Calculated properties

Co2Cu (space group P2/m) / MACE-MPA-0 (machine-learned potential) / bulk modulus B_0: 180 GPa
PbTe2 (space group I4/mcm) / DFT-LDA / bulk modulus B_0: 48 GPa
Ag2ZnSiSeTe3 (space group Cm) / DFT (PBEsol) / bulk modulus B_0: 52 GPa
Pd7In (space group I4/mmm) / GFN1-xTB (tight binding) / bulk modulus B_0: 135 GPa
Ag3Al5 (space group Cm) / DFT (PBEsol) / bulk modulus B_0: 99 GPa
Na2TiN2 (space group P-3m1) / HISS / bulk modulus B_0: 41 GPa
Ta2W3Ti2 (space group R-3m), in the Ta2W3Mo2 lattice / PET-OMat-S (machine-learned potential) / bulk modulus B_0: 201 GPa
FrCsMnF5 (space group Pmmm), in the FrRbMnF5 lattice / DFT (PBEsol) / bulk modulus B_0: 30 GPa
ScCu2Zn (space group Fm-3m) / PET-MAD-S 1.6 (machine-learned potential) / bulk modulus B_0: 97 GPa
TiAg2Al (space group P4/mmm) / HISS / bulk modulus B_0: 98 GPa
CrMn2Ir (space group Fm-3m) / PET-OMat-S (machine-learned potential) (remark: doubtful: the cell is unstable against strain in DFT) / bulk modulus B_0: 188 GPa
VMnIrCo (space group Pmmm) / DFT (PBEsol) / bulk modulus B_0: 263 GPa